DFT results

the reaction Zr(CH3O)(MeCp)2(CH3)* + H* → Zr(CH3O)(MeCp)2* + CH4* on Al-terminated D023-ZrAl3(110) was studied in rev-vdW-DF2, where its Zr-C distance in the transition state (breaking bond) equals 2.51 Å, its C-H distance in the transition state (forming bond) equals 1.44 Å, its magnitude of the transition state's imaginary frequency (rigid slab) equals 990 cm-1, its net Bader charge on the adsorbate in the transition state equals -0.60 e and its zero-point correction to the forward barrier equals 0.06 eV.
the dissociation of adsorbed Zr(CH3O)(CH3) into adsorbed Zr(CH3O) and CH3 on Si-terminated ZrSi2(021) (lattice parameters c < a < b) was studied in rev-vdW-DF2, where its Zr-C distance in the transition state (breaking bond) equals 3.20 Å, its magnitude of the transition state's imaginary frequency (rigid slab) equals 66 cm-1, its net Bader charge on the adsorbate in the transition state equals 0.31 e and its zero-point correction to the forward barrier equals 0.03 eV.